1. Sr1 Zn2 (Imma), r²SCAN meta-GGA geometry, axes labelled b, c, a from longest to shortest: DFT-PBEsol Sharvin conductance per unit area through the (111) plane 0.392 ×10¹⁵ S/m²
2. Cu_6 cluster on clean Si-Co-Si-trilayer-terminated CoSi₂(111), without surface reaction: RPBE (remark: the same calculation in r2SCAN+rVV10 missed its lab check) energy of the heaped or upright form less the flat-lying form 0.63 eV